First-principles data

Crystal & Space group & Functional & Result \\
\hline
Zr$_{2}$Se$_{3}$S & P2$_{1}$ & r2SCAN & highest zone-centre vibration of the computed cell 280.1 cm⁻¹; energy of mixing from ZrS2 and ZrSe2 in the P21/c structure 14.66 meV/atom \\
AlIn$_{2}$N$_{3}$ & Cmc2$_{1}$ & MACE-MPA-0+D3(BJ) (machine-learned potential) & highest zone-centre vibration of the computed cell 681.0 cm⁻¹; energy of mixing from AlN and InN in the P63mc structure 8.558 meV/atom \\